Task: estimate the DD-r2SCAN result for substitutional Cu on the Ge site (Cu_Ge) in rutile GeO2 (P42/mnm, tetragonal) (N↑ − N↓ equivalent to 2 μB at q = -1 and 1 μB at q = -2).
Answer: (-1/-2) double acceptor level above the valence band 3.06 eV and (-1/-2) double acceptor level below the conduction band 1.94 eV

Task: estimate the ωB97M-V/SMD//B3LYP-D4 result for Si–Si oxidation by ClO⁻(aq) in silicon modeled as the SiH(OH)2-SiH3 cluster (alternative to the lowest reaction path found, via single-step oxidation, 3 extra explicit waters, c(etchant) = 1 mol/L) (remark: this method missed its lab check; rough, as a constrained structure stands in for a saddle; only the oxidant's O transfer was searched, and its Cl transfer may be much faster).
Answer: ΔG‡ at 25 °C (maximum rise in G from the reactants or any prior minimum) 44.1 kJ mol⁻¹